DFT results

GaLa6As in P4/mmm, Ge incorporated on the As sublattice (GeAs), 1/4 substitution | optB88-vdW (remark: doubtful: it includes the strain energy of another functional's geometry) | energy of substitution: 0.75 eV
NbZrHfTe6, Br incorporated on the Te sublattice (BrTe) (next to 1 Hf and 2 Zr) in a sheet, 1/18 substitution | PBEsol (remark: doubtful) | energy of substitution: -0.88 eV
GaAg2Li in Fm-3m, Hg incorporated on the Ga sublattice (HgGa), 1/8 substitution | LDA (remark: doubtful: it includes the strain energy of another functional's geometry) | energy of substitution: 0.37 eV
Ga2AsBi in R3m, Sb incorporated on the As sublattice (SbAs), 1/13 substitution | r2SCAN (remark: doubtful: it includes the strain energy of another functional's geometry) | energy of substitution: 0.19 eV
NbTaO5 in Pm, W incorporated on the Nb sublattice (WNb), 1/4 substitution | PBE (remark: doubtful) | energy of substitution: 2.35 eV
InAlPSb in R3m, Te substituting for Sb, 1 in 7 | PET-OMAD-S (machine-learned potential) | energy of substitution: -0.50 eV
ordered Mg0.25Zn0.75O in I-42m, Ga incorporated on the Zn sublattice (GaZn) (site 2 of 2), 1/12 substitution | PBE+D3 | energy of substitution: -0.11 eV
zinc blende germanium carbide, B incorporated on the C sublattice (BC), 1/16 substitution | PBE+D3 (remark: doubtful: it includes the strain energy of another functional's geometry) | energy of substitution: 0.70 eV
CrMoC2 in P6_3/mmc, Hf incorporated on the Mo sublattice (HfMo), 1/8 substitution | SevenNet-l3i5 (machine-learned potential) | energy of substitution: -0.51 eV
ordered Cs0.75Rb0.25F in Pm-3m, Ag incorporated on the Rb sublattice (AgRb), 1/4 substitution | PBEsol | energy of substitution: 3.91 eV
ordered Ga0.5Al0.5As in P3m1, Sn incorporated on the Al sublattice (SnAl), 1-in-9 doping, with -0.8% equibiaxial strain parallel to (0001) | PBEsol | energy of substitution: 1.65 eV
SnTiS4 in P-3m1, V substituting for Ti, 1 in 4 | LDA (remark: doubtful: it includes the strain energy of another functional's geometry) | energy of substitution: 1.82 eV